DFT results

[RPBE//rev-vdW-DF2] the reaction acac* + HI* → Hacac* + I* on Mo(110), Hacac: acetylacetone (enol), acac: acetylacetonate: activation barrier from the separately adsorbed reactants = 0.18 eV
[r²SCAN+rVV10//rev-vdW-DF2] the reaction Ru(C2H5)(Cp)* → Ru(C2H5)* + (Cp)* on Ru(10-11) (remark: the same calculation in rev-vdW-DF2 missed its lab check; the barrier may be far too high, as the path may not begin at the reactant's lowest pose): activation barrier from the adsorbed reactant = 0.71 eV
[r2SCAN] melt-quenched amorphous InGaZnO4 (quench rate 3 K/ps), Ga atom (with a share of the trapped electrons; neighbours O at 1.88, 1.93 and 1.96 Å; nearest metal Zn at 2.66 Å; 1.68 Å from the defect) at an O vacancy (charge 0; the missing O was bonded to 1 Ga and 2 Zn; nearest metals Zn at 1.5 Å, Ga at 1.7 Å, Zn at 1.9 Å, Zn at 3.2 Å and Zn at 3.5 Å) (remark: a learned potential made the glass): gain of s electrons in the atom's sphere (relative to the same atom without the defect) = 0.10
[one-shot HSE06 on r²SCAN+rVV10 orbitals and geometries] a free-standing (001) film of 7 cation layers cut from polar orthorhombic (Pca21) ZrO2, polar axis c, bare, faces named by its polarization as cut (remark: not checked against measurements): energy of the crystal that it was cut from relative to the bulk monoclinic (P21/c) phase = 62.4 meV per cation
[PBEsol] wurtzite Al0.67Sc0.33N with Be on 12.5% of the cation sites and compensating vacancies on 4.17% of the N sites, zero stress, one Al26Sc16Be6N46 special quasirandom structure (SQS) (remark: the same calculation in r2SCAN+rVV10 missed its lab check): electromechanical coupling kt² = 28.5 %
[RPBE//rev-vdW-DF2] an adlayer of acac on Sc/Si-terminated ScSi(010) (axes c < a < b), 1.6 nm² cell, acac: acetylacetonate (remark: not checked against measurements; lies above a mixture of thinner and denser layers in rev-vdW-DF2): mean formation energy per adsorbate (1.3 per nm², against CH4(g), H2O(g) and H2(g)) = 3.94 eV, mean formation energy per adsorbate (1.9 per nm², against CH4(g), H2O(g) and H2(g)) = 3.98 eV
[HSE06 on r²SCAN geometries] amorphous indium zinc oxide with an atomic In:Zn ratio of 1:1, Zn atom (bonded to 4 O; 3.19 Å from the defect) at an O vacancy holding one H (charge +1; as H on metal; the missing O was bonded to 1 In and 3 Zn; nearest metals Zn at 1.7 Å, In at 2.2 Å, Zn at 2.4 Å, Zn at 2.5 Å and In at 3.3 Å) (remark: such values missed their lab check; a learned potential made the glass): quadrupole coupling C_Q of ⁶⁷Zn = -15.8 MHz
[ωB97M-V with measured sublimation enthalpies and rev-vdW-DF2's formation energy of the solid] reaction Ti(C6H6)2(g) + 9/2 [AlH(CH3)2]2(g) → Al3Ti(s) + 6 Al(CH3)3(g) + 2 C6H6(g) + 9/2 H2(g) (remark: this method missed its lab check): reaction enthalpy at 298 K = 0.44 eV
[PBEsol + defect scattering theory] Al1 Ru1 [Pm-3m, cubic], substitutional chlorine impurity at the ruthenium site (remark: not checked against measurements): residual resistivity in the dilute limit = 12.3 μΩ cm per at.%
[RPBE] fcc Cu(111) / Ta-terminated CuAl2-type Ta2Si(110) junction, lower crystal first, 4:1 ratio of surface cells, max. strain 0.2%, 29° between close-packed directions of adjacent crystals (remark: the same calculation in r2SCAN missed its lab check; an idealized interface; a lower structure may exist): work of adhesion (between the lower Cu and the upper Ta2Si) = 2.06 J/m²
[r²SCAN ΔSCF on r²SCAN+rVV10 geometries] clean (010) face of orthorhombic NiSi (Pnma, shortest axis b), C atom (bonded to 3 H and Si; one of 3 alike) of intact adsorbed SiMe3Cl, surface coverage 0.89 nm⁻² (remark: not checked against measurements; the thin slab distorts; the surface is metastable, as it has a lower form; at best metastable, as a reacted form is lower; the hole is probably overscreened in this small cell): core-level C 1s binding-energy shift (relative to C bonded to 3 H and Si in gaseous SiMe3Cl, after adding the adsorbate-free surface's work function) = -0.88 eV, final-state (screening) part of the C 1s shift (relative to C bonded to 3 H and Si in gaseous SiMe3Cl, after adding the adsorbate-free surface's work function) = -1.81 eV
[RPBE on rescaled r²SCAN geometries] tetragonal copper dialuminide [I4/mcm], I_i, preferred site, I chemical potential from I2(g) (remark: not checked against measurements; the small cell strains the interstitial, raising its energy): solution energy (without zero-point energy) = 3.99 eV, solution energy (with zero-point energy from r2SCAN) = 4.00 eV
[transition-state theory on rev-vdW-DF2//r²SCAN+rVV10] amorphous SiO2 with 4.1 OH/nm², pentakis(dimethylamido)tantalum adsorbed, 1.45 nm² of surface per supercell (remark: not checked against measurements; one patch of a glass that a learned potential made; the slab has a lower form): Arrhenius activation energy of molecular desorption (250 °C) = 1.05 eV, log10 of the rate constant of molecular desorption in s⁻¹ (150 °C) = 7.3, log10 of the rate constant of molecular desorption in s⁻¹ (250 °C) = 9.7, log10 of the rate constant of molecular desorption in s⁻¹ (350 °C) = 11.3, log10 of the rate constant of molecular desorption in s⁻¹ (450 °C) = 12.4
[r²SCAN + a Boltzmann size-effect model] ZrSi2-type hafnium disilicide, single-crystalline, (011) top surface, I ∥ [100], specularity parameter p = 0 at all surfaces (remark: not checked against measurements; its bulk resistivity comes from a calculation that missed its lab check): thin-film resistivity at 295 K (5 nm thick) = 40.0 μΩ cm, thin-film resistivity at 295 K (10 nm thick) = 27.7 μΩ cm, thin-film resistivity at 295 K (20 nm thick) = 20.8 μΩ cm
[rev-vdW-DF2] Al(acac) adsorbed on Cu(111), acac: acetylacetonate (remark: this method missed its lab check): formation energy (against Al(s), CH4(g), H2O(g) and H2(g)) = 2.94 eV
[ωB97M-V with measured sublimation enthalpies] reaction Ir(C2H4)2Cp(g) + 18 H2O(g) → Ir(s) + 9 CO2(g) + 49/2 H2(g) (remark: this method missed its lab check): reaction enthalpy at 298 K = 6.58 eV
[PBE0-D3(BJ)//ωB97X-D3(BJ)] the gas-phase dissociative electron attachment e⁻ + RuCl3Br → RuCl3⁻ + Br (remark: not checked against measurements; a ground state's spin is unsure): thermochemical threshold energy at 0 K = -1.60 eV
[r2SCAN] N(Si)2 dangling-bond defect near the Si(001)/Si4O5N2 interface, depth 4.5 Å in a-Si4O5N2 from interface 2, Fermi level at the Si valence-band maximum, referenced to H2 molecules (remark: one site in one model; not checked against measurements): formation energy from the H-passivated site (charge -1) = 2.02 eV
[harmonic transition-state theory on optB88-vdW//rev-vdW-DF2] elementary step SiH2I* → SiH2* + I* on Si-terminated MoSi2(10-11) (hexagonal phase) (remark: the same calculation in rev-vdW-DF2 missed its lab check on barriers; the surface itself rearranges): log10 of the forward rate constant in s⁻¹ (200 °C) = 11.7, log10 of the forward rate constant in s⁻¹ (300 °C) = 11.8, log10 of the forward rate constant in s⁻¹ (400 °C) = 12.0, log10 of the backward rate constant in s⁻¹ (300 °C, per site at unit coverages) = 7.6
[transition-state theory on ωB97M(2)//ωB97M-V] gas-phase reaction Pd(hfac)2 + H2 → PdH(hfac) + Hhfac, hfac: hexafluoroacetylacetonato (remark: not checked against measurements; the saddle lies below the separated products; oxidative addition wasn't searched): log10 of the rate per molecule in s⁻¹ under 100 Pa of the co-reactant (200 °C) = -6.1, log10 of the rate per molecule in s⁻¹ under 100 Pa of the co-reactant (300 °C) = -4.2, log10 of the rate per molecule in s⁻¹ under 100 Pa of the co-reactant (400 °C) = -2.8
[r²SCAN+rVV10] TiCl4 adsorbed on fluorinated MgO(111), with 13.1 bridging F per nm², molecularly adsorbed at 1.09 per nm²: shortest nonbonded distance from adsorbate Ti to surface F = 3.57 Å, largest change in Ti-Cl bond length on adsorption = 0.002 Å
[r²SCAN on HSE06 geometries] 4H-silicon carbide, W_Si, 4H polytype, charge -1, spin 3/2, on the hexagonal site of Si, about C3v symmetry, nucleus: C with 4 Si at 1.88 to 1.91 Å, 4.74 Å from the atom with the most spin, mean of 3 alike (remark: in a test radical the isotropic part was over 25% off the all-electron value): isotropic ¹³C hyperfine coupling a = 12.5 MHz, axial ¹³C hyperfine coupling b (A∥ = a + 2b) = 0.60 MHz
[r²SCAN+rVV10//rev-vdW-DF2] ScCl3(ads) on Al3Sc(111) with Al/Sc termination (remark: the same calculation in rev-vdW-DF2 missed its lab check on binding energies): harmonic free energy of adsorption at 10 Pa (200 °C) = -1.75 eV, harmonic free energy of adsorption at 10 Pa (300 °C) = -1.48 eV, harmonic free energy of adsorption at 10 Pa (400 °C) = -1.22 eV
[transition-state theory on ωB97M-V//r²SCAN+rVV10] amorphous HfO2 with 6.7 OH per nm², reaction [C5H9O2]* + Hf(NMe2)4 → NMe2* + [C5H9O2]Hf(NMe2)3* (Hf(NMe2)4 = tetrakis(dimethylamido)hafnium) at a full inhibitor layer of pivalic acid (bound by tBuCOOH + OH* → C5H9O2* + H2O; 3.3 per nm²), 1.19 nm² cell, gas at 10 Pa (remark: not checked against measurements; a chelated product may be lower; a higher saddle may lie on the way; a product has no bond to the surface, and might desorb; an unconfirmed saddle; one patch of a glass that a learned potential made; the product can fall back, so it assumes a further step that takes 1 s; with estimated vibrations): log10 of the net rate per site in s⁻¹, ignoring competing reactions (150 °C) = -26.0, log10 of the net rate per site in s⁻¹, ignoring competing reactions (250 °C) = -25.0, log10 of the net rate per site in s⁻¹, ignoring competing reactions (350 °C) = -24.3
[PBE0-D3(BJ)] gas-phase reaction Nb(NEt2)5 → Nb(NEt2)4 + NEt2 (remark: not checked against measurements): bond dissociation enthalpy at 298 K = 175.2 kJ/mol, reaction entropy at 298 K and 1 bar = 259 J/(mol K)
[ωB97M-V//ωB97X-D3(BJ)] gas-phase dissociation SeHPh⁺ → SeH + Ph⁺ (remark: not checked against measurements): dissociation energy at 0 K = 3.11 eV
[harmonic transition-state theory on RPBE//rev-vdW-DF2] *Ti(CH3)Cl2 → *Ti(CH3)Cl + *Cl on C54-TiSi2(111) (Si-terminated) (remark: a pose that displaces a surface atom is lower): log10 of the forward rate constant in s⁻¹ (200 °C) = 11.1, log10 of the forward rate constant in s⁻¹ (300 °C) = 11.5, log10 of the forward rate constant in s⁻¹ (400 °C) = 11.7
[r²SCAN+rVV10] orthorhombic (oIII, Pca2_1) ZrO2 with 4.69% of its oxygen sites left vacant without charge compensation, zero stress, Zr32O61 supercell, single domain, axis 1 ∥ long axis, axis 3 ∥ P (fluorite reference) (remark: not checked against measurements): elastic constant C11 = 366 GPa, elastic constant C22 = 360 GPa, elastic constant C33 = 313 GPa, elastic constant C23 = 112 GPa, elastic constant C13 = 107 GPa, elastic constant C12 = 149 GPa
[ωB97X-D3(BJ)] gaseous Si(OMe)3(OEt), name: ethoxytrimethoxysilane: zero-point energy = 5.487 eV
[B2GP-PLYP-D3(BJ)//ωB97X-D3(BJ)] gaseous WCl(NH2), name: amidochlorotungsten (remark: not checked against measurements; a ground state's spin is unsure): vertical ionization energy = 7.78 eV, adiabatic ionization energy = 7.22 eV, vertical electron affinity = 1.10 eV, adiabatic electron affinity = 1.29 eV
[HSE06 (partly with r²SCAN force constants) + T-matrix and Boltzmann transport] α-Al2O3 [R-3c], Si on Al's site, charge +1, no free-carrier scattering, 1e20 defects/cm³, 300 K, relaxation-time approximation (remark: the same calculation in r2SCAN missed its lab check on dopants that give free carriers; the defect's scattering is probably a little low): phonon frequency (below which 50% of the heat is carried) = 4.8 THz, phonon mean free path (below which 50% of the heat is carried) = 53 nm
[PBEsol ΔSCF on r²SCAN+rVV10 geometries] gaseous chlorosilane (SiH3Cl), Si atom (bonded to 3 H and Cl), molecule in vacuo: core-level Si 2p3/2 binding energy (from the vacuum level, calibrated to one measured line) = 107.99 eV, core-level Si 2p3/2 binding-energy shift (relative to Si bonded to 4 H in gaseous SiH4) = 0.89 eV